{"formula": "SiO2(101) (α-cristobalite, single SiOH: 4.9 nm⁻²)", "case": "surface O atom (bonded to Si, and to Zr of the adsorbate; 0.3 Å below the adsorbate-free surface's top heavy atom) beside the adsorbed product of the step O-ZrCl3* + H2O → O-ZrCl2(OH)* + HCl (earlier: ZrCl4 binds at O-H and loses Cl as HCl), surface coverage 0.61 nm⁻²", "xc": "r²SCAN+rVV10", "remark": "the product may have lower forms", "O-Si bond distance [Å]": 1.61, "bond length between surface O and adsorbate Zr [Å]": 1.95}